Compound; Space group; Case; Functional; Theoretical band gap [eV]
Pd2Te; -; (001) slab, about 12 Å thick, with Pt for the outermost Pd; HSE; 0.00
CsLuTe2; P63/mmc; (11-20) surface, 8.8 Å film; HSE; 2.58